Calculated properties

crystal, symmetry, theory, wavelength of the dip in R(λ) [nm], R_min at the reflectivity dip [%]
AgMg3Sc, C2/m, r2SCAN, 460, 59
YOs4P12, Im-3, r2SCAN, 430, 40
Ti5VZn2, I4/mmm, r2SCAN, 430, 48
Si11Y8, Imm2, r2SCAN, 420, 44
NbFe4Pd, F-43m, r2SCAN, 400, 51
Mg2Pd9Ti, P4/mmm, r2SCAN, 450, 57
InLi2Y, Fm-3m, r2SCAN, 650, 42
La3NbSb5, P63/mcm, r2SCAN+rVV10, 480, 43